First-principles data

Calculations on Nb3MoO6 (No. 146) with PET-OMat-S (machine-learned potential) yield an elastic stiffness coefficient c11 of 195.8 GPa, an elastic stiffness coefficient c12 of 220.7 GPa, an elastic stiffness coefficient c13 of 201.7 GPa, an elastic stiffness coefficient c33 of 292.9 GPa, an elastic stiffness coefficient c44 of 125.8 GPa and a max. Γ phonon freq. (computed cell) of 570.8 cm-1.

Calculations on GdSc2InO6 (No. 164) with MACE-MPA-0 (machine-learned potential) yield an elastic stiffness coefficient c11 of 232.1 GPa, an elastic stiffness coefficient c12 of 151.8 GPa, an elastic stiffness coefficient c13 of 111.2 GPa, an elastic stiffness coefficient c33 of 187.9 GPa, an elastic stiffness coefficient c44 of 73.12 GPa and a max. Γ phonon freq. (computed cell) of 569.6 cm-1.

With GGA-PBEsol, we obtain for Cu4OS (P-43m) (remark: doubtful) an elastic stiffness coefficient c11 of 104.3 GPa and an elastic stiffness coefficient c12 of 96.16 GPa.

With SevenNet-l3i5+D3(BJ) (machine-learned potential), we obtain for LaScTa2O8 (No. 82) an elastic stiffness coefficient c11 of 171.0 GPa, an elastic stiffness coefficient c12 of 180.9 GPa, an elastic stiffness coefficient c13 of 84.97 GPa, an elastic stiffness coefficient c33 of 180.3 GPa, an elastic stiffness coefficient c44 of 12.78 GPa and a max. Γ phonon freq. (computed cell) of 792.4 cm-1.